Simulation summary

Formula, System, Theory, Remark, Result
"Lu-doped m-Hf0.5Zr0.5O2 (P21/c), 6.25 cat% Lu, with 1.56% compensating O vacancies", "in-plane cell vectors of the polar phase's (001) plane scaled by +2% biaxial strain, own orientation of lowest energy, one special quasi-random Hf15Zr15Lu2O63 cell", r2SCAN+rVV10, -, effective coordination number of Lu 6.3; mean bond length of Lu 2.202 Å; effective coordination number of Hf 6.6; mean bond length of Hf 2.124 Å; effective coordination number of Zr 6.6; mean bond length of Zr 2.138 Å
antipolar Pbca-HfO2 with 12.5% of the host cations replaced by lutetium and 12.5% by niobium, "fully relaxed, single Hf24Lu4Nb4O64 SQS", r2SCAN+rVV10, -, effective coordination number of Lu 6.8; mean bond length of Lu 2.222 Å; effective coordination number of Hf 6.8; mean bond length of Hf 2.134 Å; effective coordination number of Nb 6.6; mean bond length of Nb 2.047 Å
perovskite polymorph of NdLuO3, "orthorhombic Pnma, zero stress", r2SCAN+rVV10, not checked against measurements, effective coordination number of Lu 6; largest displacement of Lu from its ideal site 0.00 Å; largest displacement of O from its ideal site 0.78 Å
polar orthorhombic (Pca21) HfO2 with Lu on 6.25% of the cation sites and compensating vacancies on 1.56% of the O sites, "(001) film at 0% biaxial strain, one quasi-random Hf30Lu2O63 cell", r2SCAN+rVV10, -, effective coordination number of Lu 6.3; mean bond length of Lu 2.214 Å; effective coordination number of Hf 6.7; mean bond length of Hf 2.129 Å; effective coordination number of O 3.4; mean bond length of O 2.132 Å
"lutetium- and tantalum-codoped Hf0.5Zr0.5O2, space group Pbcn (No. 60), cation-site fractions 12.5% Lu and 12.5% Ta", "fully relaxed, single Hf12Zr12Lu4Ta4O64 SQS", r2SCAN+rVV10, -, effective coordination number of Lu 5.8; mean bond length of Lu 2.185 Å; effective coordination number of Hf 5.8; mean bond length of Hf 2.081 Å; effective coordination number of Zr 5.7; mean bond length of Zr 2.093 Å
"Lu-doped m-HfO2 (P21/c), 18.8 cat% Lu, with 4.69% compensating O vacancies", "fully relaxed, single Hf26Lu6O61 SQS", r2SCAN+rVV10, -, effective coordination number of Lu 6.5; mean bond length of Lu 2.231 Å; effective coordination number of Hf 6.4; mean bond length of Hf 2.114 Å; effective coordination number of O 3.4; mean bond length of O 2.131 Å
tetragonal (P42/nmc) HfO2 with Lu on 3.12% of the cation sites and Nb on 3.12% of the cation sites, "stress-free, one quasi-random Hf30LuNbO64 cell", r2SCAN+rVV10, -, effective coordination number of Lu 7.5; mean bond length of Lu 2.263 Å; effective coordination number of Hf 6.6; mean bond length of Hf 2.138 Å; effective coordination number of Nb 4.3; mean bond length of Nb 1.919 Å
"antipolar orthorhombic (Pbca) Hf0.5Zr0.5O2 doped with 18.8 cat.% Lu, charge-compensated by oxygen vacancies on 4.69% of the O sites", "fully relaxed, single Hf13Zr13Lu6O61 SQS", r2SCAN+rVV10, a more distorted form of the stress-free antipolar phase is lower, effective coordination number of Lu 6.5; mean bond length of Lu 2.240 Å; effective coordination number of Hf 6.5; mean bond length of Hf 2.123 Å; effective coordination number of Zr 6.6; mean bond length of Zr 2.141 Å